Computed values

monoclinic ordered Zn0.5Hg0.5Se0.5Te0.5 [C2, No. 5] was studied in vdW-DF3-opt1 (remark: doubtful: it includes the strain energy of another functional's geometry), where its formation energy referenced to the I-42m phases of Hg2SeTe and Zn2SeTe equals 7.394 meV per atom. Within HISS, the (10-11) surface plane of rhombohedral iron antimonide (Fe2Sb3) [R-3c, No. 167] (slab thickness = 5.2 Å) (remark: doubtful) is found to have a workfunction of 4.78 eV. Within PBEsol, a vanadium substitutional on La in rhombohedral lanthanum aluminium oxide [R-3c, No. 167] (sublattice concentration 1/8) is found to have a substitution energy of 5.56 eV. Within r²SCAN+SOC, a Sc_Te× center in trigonal scandium rhodium telluride (Sc6RhTe2) [P31m, No. 157] (27-atom supercell, referenced to the pure elements) (remark: doubtful: it includes the strain energy of another functional's geometry) is found to have an E_form of 3.47 eV. tetragonal Pt-Ni-Au-Ga compound PtNiAuGa [P4mm, No. 99] was studied in r²SCAN, where its density of states within about 0.4 eV of the Fermi energy equals 0.364 states/eV per atom. Within HSE06, a neutral Ru vacancy in SrRuAgP [P4/nmm] (32-atom cell) is found to have a density of states within about 0.4 eV of the Fermi energy of 0.333 states/eV per atom. An In_Pb center (6-fold site) in rhombohedral rhodium lead sulfide (Rh3Pb2S2) [R-3m, No. 166] (sublattice concentration 1/8) was studied in PBEsol (remark: doubtful: the average over energy may be far from the value at the Fermi level itself, and can even change the other way), where its density of states within about 0.4 eV of the Fermi energy equals 0.458 states/eV per atom. Within PBEsol, the (110) surface plane of cubic dimagnesium germanide (slab thickness = 11.2 Å) (remark: doubtful: the gap is so narrow that the bands may be crossed or inverted) is found to have a calculated minimum direct band gap of 0.123 eV. As measured, bulk Mg2Ge (antifluorite, Fm-3m) has a smallest direct gap of 1.64 eV (E0 transition at k = 0, tentative assignment, electroreflectance). monoclinic ordered Ta0.5Nb0.5Se0.25S2.75 [Pm, No. 6] was studied in HSE06+D3(BJ) (remark: doubtful: it includes the strain energy of another functional's geometry), where its enthalpy of formation equals -1.01 eV atom⁻¹. HfTi3As2P2 [P3m1] was studied in r²SCAN, where its enthalpy of formation equals -1.27 eV atom⁻¹. Within PBEsol, a W_Al× center in cubic Ti-W-Al compound Ti2WAl [Fm-3m, No. 225] (32-atom supercell, referenced to the pure elements) is found to have an E_form of 1.16 eV. An As_Cu center in chalcopyrite copper aluminium disulphide (sublattice concentration 1/10) was studied in r²SCAN, where its substitution energy equals 3.19 eV.